Computed values

crystal & system & method & remark & average adsorption energy E_ads per H₂O molecule, referenced to the clean slab (negative if favourable) [eV] \\
\hline
polar o-HfO₂ (101) (bulk Pmn2_1, free-standing slab, 6 cation layers) & hkl with respect to a = 3.4 Å, b = 5.1 Å, c = 3.8 Å, both surfaces with 1 adsorbed H₂O per 26 Å² supercell, surfaces named by the as-cut polarization direction & HSE06 on r2SCAN+rVV10 geometries & the same calculation in r2SCAN+rVV10 missed its lab check; the film left that phase as it relaxed, and what it became depends on the search; rough, as the bare film leaves this phase & -1.367 \\